Calculated properties

Within RPBE, cobalt diffusing along a symmetric Σ3 (111)[1$\bar{1}$0] tilt boundary in FCC copper (remark: the same calculation in r2SCAN missed its lab check) is found to have a migration barrier of the pair of substitutional Co and a vacancy on Cu sites (along [1-10]) of 0.84 eV and a migration barrier of the pair of substitutional Co and a vacancy on Cu sites (along [11-2]) of 0.84 eV.